Compound & Space group & Case & Theory & Remark & Result \\
\hline
diffusion of Ru along the Σ11 (113)[1-10] symmetric tilt GB in fcc Cu & - & - & r2SCAN & this method missed its lab check & [1-10] diffusion activation energy, migration plus any defect formation 1.59 eV; [33-2] diffusion activation energy, migration plus any defect formation 2.05 eV; activation energy difference relative to bulk diffusion, along the easiest direction -0.81 eV; lowest grain-boundary diffusion activation energy relative to bulk, including the segregation energy -0.81 eV \\
reaction Ru(Cp)* → Ru* + (Cp)* on Al/Ru-terminated RuAl(110) & - & - & harmonic transition-state theory on r2SCAN+rVV10//rev-vdW-DF2 & the same calculation in rev-vdW-DF2 missed its lab check on barriers; a much lower path may exist; DFT didn't follow the whole path; the slab's lower magnetic state isn't used & 200 °C forward rate constant, log10(k/s⁻¹) -3.9; 300 °C forward rate constant, log10(k/s⁻¹) -1.1; 400 °C forward rate constant, log10(k/s⁻¹) 0.9; log10 of the reverse rate constant in s⁻¹ at 300 °C, per site at unit coverages 7.0 \\
scandium trialuminide & #221 & randomly distributed Ga_Al substitutional defects, c = 5.8/100 per lattice site, or 8% relative to Al sites only & r2SCAN on PBEsol geometries & - & approx. Sc share of PDOS(EF) 69 %; approx. Al share of PDOS(EF) 24 %; approx. Ga share of PDOS(EF) 7 % \\
the reaction Mo(CH2CHCH2)Cp(CO)2* → MoCp(CO)2* + CH2CHCH2* on Mo(321) precovered with 1.8 CH2CHCH2 per nm² & - & 1.67 nm² cell & rev-vdW-DF2 & this method missed its lab check on clean surfaces' barriers; the layer rearranges into a higher form than its reference, and a lower one may exist; an adsorbate's ring lies on the surface, and has nearly left its metal; the barrier may be far too high, as the path may not begin at the reactant's lowest pose; the search may have missed a lower arrangement of the layer; the saddle is mainly another motion than the bond's breaking & activation energy (Ea) relative to the adsorbed reactant state 1.05 eV \\